Calculated properties

| Compound | Symmetry | Functional | Remark | net magnetization [μB per atom] |
|---|---|---|---|---|
| niobium osmium tin antimonide (Nb4Os4SnSb3) | P-43m | r²SCAN | - | 0.0 |
| gallium aluminum arsenide (Ga2Al7As9) | P3m1 | r2SCAN+rVV10 | - | 0.0 |
| BiSb(PO4)2 | Pm | r2SCAN+rVV10 | - | 0.0 |
| NaCaLaWO6 | P21 | r²SCAN | - | 0.0 |
| V-W-Hg compound VW3Hg | P4/nmm | r²SCAN | - | 0.3 |
| Zr-Ni-Pd compound Zr4NiPd11 | Amm2 | r²SCAN | - | 0.0 |
| lanthanum yttrium aluminum nitride (La9YAl2N5) | P4/mmm | r²SCAN | - | 0.0 |
| BaAg2SiS4 | I-42m | HSE06 | - | 0.0 |
| potassium gallium vanadium oxide (K3GaV2O8) | C2 | r²SCAN | - | 0.0 |
| cubic calcium difluoride | - | r2SCAN+rVV10 | - | 0.0 |
| strontium cadmium hafnium oxide (SrCdHf2O6) | R-3 | r²SCAN | - | 0.0 |
| indium aluminum sulfide (In5Al7S18) | P1 | HSE06 | - | 0.0 |
| FeAsP | P212121 | r²SCAN | - | 0.0 |
| potassium niobium oxide (KNb13O33) | Pmmm | GGA-PBEsol | - | 0.0 |
| manganese rhodium telluride (MnRhTe4) | P2/c | r²SCAN | the magnetic order is undecided | 0.6 |
| ordered Rb0.5K0.5Si | P23 | r²SCAN | - | 0.0 |